HSE06 gives an H-decorated O vacancy near the Al2O3 interface on the As-terminated In0.5Ga0.5As(001) surface (1.0 Å into amorphous Al2O3 from interface 1, the upper As-terminated In0.5Ga0.5As(001) face against Al2O3) (remark: one site in one model; includes a wider rearrangement of the stack; not checked against measurements) a H passivation (binding) energy vs. interstitial H at 5.0 Å depth in amorphous Al2O3, E_F − E_V = 0 in In0.5Ga0.5As, positive if bound of -0.05 eV, an E_b,H (positive if bound) w.r.t. interstitial H 5.0 Å into amorphous Al2O3 at E_F = In0.5Ga0.5As mid-gap of -0.57 eV and an energy gained by binding H, relative to interstitial H 5.0 Å into a-Al2O3, for E_F at the In0.5Ga0.5As conduction-band edge of -1.00 eV.